Simulation summary

Formula  Space group  Functional  Optimally tuned short-range exact-exchange fraction [%]  Wannier function spread (tuning orbital) [Å²]
inverse spinel magnesium thioindate  Imma  an optimally tuned hybrid (PBE-based)  30.4  1.96